DFT results

W (#229), randomly distributed substitutional Re on W sites, concentration of 25.0 per 100 host sites
functional: r2SCAN on PBEsol geometries
rough share of the projected density of states at the Fermi level (on W): 68 %
rough share of the projected density of states at the Fermi level (on Re): 32 %